Computed values

According to PBEsol at r2SCAN's lattice, a C-on-Si substitution in β-trisilicon tetranitride (charge state 0, Cs symmetry) has a mean distance from C to 4 N neighbours (for the defect's C) of 1.526 Å.

At the r2SCAN meta-GGA level, C on Al's site in wurtzite AlN in P63mc (charge +1, C3v symmetry) shows a mean distance from C to 4 N neighbours (for the defect's C) of 1.581 Å and a net spin moment of 0 μB.